harmonic transition-state theory on RPBE//rev-vdW-DF2 gives the reaction SiH3OC(CF3)(CHC(CF3)(O))* → SiH2OC(CF3)(CHC(CF3)(O))* + H* on Rh(211) (remark: a much lower path may exist; it probably has a faster way to split; no saddle was found on the path; further bonds break past the saddle) a 200 °C forward rate constant, log10(k/s⁻¹) of 6.9, a 300 °C forward rate constant, log10(k/s⁻¹) of 8.4, a 400 °C forward rate constant, log10(k/s⁻¹) of 9.4, a log10 of the reverse rate constant in s⁻¹ at 300 °C, per site at unit coverages of 1.9 and a common logarithm of the reaction probability per molecule striking the surface from the gas at 300 °C of -7.0. harmonic transition-state theory on r2SCAN+rVV10//rev-vdW-DF2 predicts that the reaction Me-amd* + HCOOH* → HMe-amd* + HCOO* on Ru(0001) (HMe-amd: N,N'-dimethylacetamidine, Me-amd: N,N'-dimethylacetamidinate) (remark: the same calculation in rev-vdW-DF2 missed its lab check on barriers) has a base-10 logarithm of the per-site forward rate constant in s⁻¹ at 200 °C and unit coverages of 11.5, a base-10 logarithm of the per-site forward rate constant in s⁻¹ at 300 °C and unit coverages of 11.4, a base-10 logarithm of the per-site forward rate constant in s⁻¹ at 400 °C and unit coverages of 11.4 and a log10 of the reverse rate constant in s⁻¹ at 300 °C, per site at unit coverages of 6.4. harmonic transition-state theory on optB88-vdW//rev-vdW-DF2 predicts that the elementary step MoO(C₂H₄)Cl₃* + * → MoOCl₃* + C₂H₄* on Mo(110) (remark: the same calculation in rev-vdW-DF2 missed its lab check on barriers; only an estimate, as no saddle converged) has a 200 °C forward rate constant, log10(k/s⁻¹) of 2.7, a 300 °C forward rate constant, log10(k/s⁻¹) of 4.9, a 400 °C forward rate constant, log10(k/s⁻¹) of 6.3 and a log10 of the reverse rate constant in s⁻¹ at 300 °C, per site at unit coverages of -1.6.